Computed values

Crystal	Symmetry	Case	Method	Remark	Result
HfO₂	P2₁/c	monoclinic baddeleyite phase, a < b < c, β = 100°, sheared on the (011) plane in the [-100] direction, other stresses relaxed to zero	r²SCAN	-	lowest q = 0 optic-mode frequency at shear strain γ = 15.8% (negative for an unstable mode) 1.78 THz
amorphous Al₂O₃ with 9.9 oxygen atoms per nm² of its clean surface exchanged for fluorine at 2 F per O	-	surface unit cell of 1.11 nm²	HSE06//r2SCAN+rVV10	a rebuilt layer, which a real surface needn't reach; one patch of a glass that a learned potential made; the slab may be too thin	valence band maximum of the slab's upper half relative to vacuum -10.05 eV; LUMO level of the upper half of the slab relative to vacuum -3.57 eV
rupture of the Si–N linkage of Si(NHSiH₃)₂(OH)-NHSiH₃, a molecular model of silicon nitride, by HF together with acetic acid in aqueous medium	-	3 additional explicit water molecules, 1 M preassociated etchant, associative pathway	LC-ωPBE-D3(BJ)/SMD//B3LYP-D4	this method missed its lab check; ωB97M-V's Si-N barriers are far below those from measured etch rates	largest free energy barrier at 25 °C measured from the reactants or any preceding minimum 36.9 kJ/mol; base-10 logarithm of the per-bond Eyring rate in s⁻¹ at 25 °C and a pre-associated etchant concentration of 1 mol L⁻¹ 6.3
AlN	-	Sb substitutional on Al (Sb_Al), defect charge of -2	r2SCAN + T-matrix	not checked against measurements; the defect's scattering is probably a little low; a weak resonance can come from the cell's size	phonon frequency at the scattering resonance 2.4 THz
gallium zinc oxide (amorphous, 1 Ga per 2 Zn)	-	H atom (neighbours Zn at 1.74 Å (which has 4 O), Zn at 1.83 Å (4 O), Zn at 1.87 Å (4 O); nearest O at 2.28 and 2.35 Å) at interstitial H (charge 0; as H on metal; nearest metals Zn at 1.7 Å, Zn at 1.8 Å, Zn at 1.9 Å, Zn at 2.8 Å and Zn at 3.5 Å)	HSE06 on r2SCAN geometries	a learned potential made the glass; the structure isn't a minimum in HSE06; this form is never the stable one in HSE06	s-like net spin within the atom's PAW radius 0.180 electrons
a-InGaZnO (In:Ga:Zn = 1:1:4)	-	Zn atom (neighbours O at 1.94, 1.95 and 1.95 Å; nearest metal Zn at 2.74 Å; 2.08 Å from the defect) at an O vacancy (charge +1; the missing O was bonded to 4 Zn; nearest metals Zn at 2.0 Å, Zn at 2.1 Å, Zn at 2.2 Å, Zn at 3.2 Å and Zn at 3.3 Å)	LAK on r2SCAN geometries	a learned potential made the glass; this form is never the stable one in HSE06	s-like net spin within the atom's PAW radius 0.038 electrons; l = 1 projected spin population in the atom's PAW augmentation sphere 0.047 electrons; net spin of d character in the atom's projector augmented-wave sphere 0.008 electrons
clean Si(111)-2×2 with adatoms	-	band of the symmetric C-H stretch of CH3 bonded to Si (one mode per cell) at the reacting site after the step SiH3CH3(g) → SiH2CH3* + H* (at an adatom and the nearest rest atom (bare Si and bare Si)), 1.5 nm² supercell	r2SCAN+rVV10	the product may have lower forms	⟨d⟩ of the stretching bonds 1.093 angstrom; bond-projected interatomic force constant in Cartesian coordinates 30.3 eV/Å²
CH3C(CH2)(CH3)N adsorbed on Mo(111)	-	-	rev-vdW-DF2	-	q_Bader(ads) -1.43 e; ΔΦ (after minus before adsorption) at one adsorbate per 1.2 nm² -0.49 eV; top harmonic vibrational frequency of the adsorbed species 3011 cm⁻¹